monoclinic calcium tungstate (P2/c) / r²SCAN (remark: doubtful: two programs disagree under PBEsol) / ΔE relative to I41/a 25.19 meV/atom
Ta2RuAlN2 (P4/nmm) / PET-MAD-S 1.6 (machine-learned potential) / lowest optical phonon frequency at Γ (imaginary shown as negative) -35.28 1/cm
hexagonal YCu3B2 (P6/mmm) / PET-OMat-S (machine-learned potential) / bulk elastic modulus 143 GPa
TaMo2N3 (Amm2) / BLYP / average DOS within approximately ±0.2 eV of the Fermi level 0.505 states/eV per atom